Calculated properties

Cu_i at the core of the undissociated screw dislocation in Si (Fd-3m) (Burgers vector 1/2⟨110⟩, line along ⟨110⟩, core structure: glide set, reconstructed with a double period, one defect per 15.4 Å of line) was studied in dielectric-dependent r2SCAN hybrid on r2SCAN geometries (remark: the same calculation in r2SCAN missed its lab check; the clean core has a lower form, which was corrected for), where its Eb to the dislocation (q = +1, Eb > 0 attractive) equals 0.53 eV.